GGA-PBEsol predicts that Fe1 Pt2 W1 (No. 123) has an elastic constant C12 of 80.16 GPa, an elastic constant C13 of 184.3 GPa, an elastic constant C33 of 405.8 GPa, an elastic constant C44 of 155.8 GPa, a largest spin moment on one atom of 2.967 μB and a Poisson's ratio (Hill average) of 0.275. GGA-PBEsol predicts that Co1 Ni2 Zn1 (No. 166) has an elastic constant C12 of 137.4 GPa, an elastic constant C13 of 117.1 GPa, an elastic constant C33 of 362.4 GPa, an elastic constant C44 of 72.49 GPa, a largest spin moment on one atom of 1.626 μB and a Poisson's ratio (Hill average) of 0.314.